Crystal; Space group; Case; Method; Remark; Reciprocal of the direction-averaged inverse hole effective mass [m_0]
ordered Hf0.5Zr0.5O2; P4/mmm; pressure: 4 GPa; mBJ; doubtful; 0.773